{"formula": "N on O's site with added H near the interface of amorphous Al2O3 on bixbyite In2O3(001)", "case": "7.2 Å into the bixbyite In2O3 from interface 1", "xc": "r2SCAN", "remark": "one site in one model; a lower electronic state wasn't relaxed; the defect moves or rebonds away from this site; an unsure charge correction; the passivant doesn't stay bonded at the defect; includes a wider rearrangement of the stack; its depth differs with its charge; not checked against measurements", "binding energy (positive if bound) relative to interstitial H 7.3 Å into the bixbyite In2O3 (Fermi level at the VBM of bixbyite In2O3) [eV]": -0.27}